{"formula": "V_As + H near the Al2O3/In0.5Ga0.5As(001) interface with cation termination", "case": "7.9 Å into the In0.5Ga0.5As from interface 1, the upper cation-terminated (001) face of In0.5Ga0.5As against Al2O3", "xc": "HISS", "remark": "one site in one model; one charge is only metastable; the same calculation in HSE06 missed its lab check", "transition level above valence band of In0.5Ga0.5As (+1/0) [eV]": -0.01}